Within r²SCAN, La3Pt4P4 (Immm) is found to have an ε″ (interband, 0.5 eV) of 34, an ε″ (interband, 0.75 eV) of 26, an ε″ (interband, 1 eV) of 27, an ε″ (interband, 1.25 eV) of 19, an ε″ (interband, 1.5 eV) of 17 and an ε″ (interband, 2 eV) of 13.

Within r²SCAN, MgZr2O5 (Cmcm) is found to have a me* of 1.70 m_0.

Mg14CoGa (Amm2) was studied in r²SCAN, where its dNN(Mg–Co) equals 2.87 angstrom, its dNN(Mg–Ga) equals 2.89 angstrom and its smallest magnesium–magnesium separation d_min equals 2.98 angstrom.

UTaB4 (P6/mmm) was studied in r²SCAN, where its U 6d projected DOS at the Fermi level (states/eV per U atom) equals 0.24, its U 5f projected DOS at the Fermi level (states/eV per U atom) equals 1.28, its Ta 5d projected DOS at the Fermi level (states/eV per Ta atom) equals 0.34 and its B 2p projected DOS at the Fermi level (states/eV per B atom) equals 0.050.

double perovskite Ca2FeSbO6 was studied in HSE, where its calculated minimum vertical gap between the valence and conduction bands equals 3.51 eV and its calculated energy gap including spin-orbit interaction equals 3.51 eV.

Within r2SCAN+rVV10, Tl3SiTe3 (P-1) is found to have a formation energy per atom of -0.31 eV atom⁻¹.

V6InGe (Pm-3) was studied in r²SCAN, where its atomic volume equals 14.8 A^3/atom.

Within r2SCAN+rVV10 shifted to the HSE06 gap, PoSeS (P21/m) is found to have a na(589 nm) of 4.55, a RI at 589 nm (along c) of 5.84 and a refractive index n along [010] at λ = 589 nm of 5.98.